{"compound": "Mo(110)-(2×1)-O, 0.5 ML O in threefold hollow sites", "system": "one impact of a neutral 15 eV Ar atom, normal incidence (polar angle 0°), aim point 0.1 Å from the centre of the widest inter-atomic gap at the top, impact parameters 1.57 Å to Mo 0.1 Å below the top and 1.60 Å to Mo 0.1 Å below the top, slab temperature 0 K", "method": "r²SCAN molecular dynamics", "remark": "one trajectory, not a mean", "largest depth attained by Ar along the inward normal from the uppermost host atom (negative above it) [angstrom]": -0.72, "distance of closest approach between the projectile and any Mo atom [angstrom]": 1.91, "distance of closest approach between the projectile and any O atom [angstrom]": 2.63, "maximum recoil energy of any Mo target atom [eV]": 2.50, "maximum recoil energy of any O target atom [eV]": 0.19}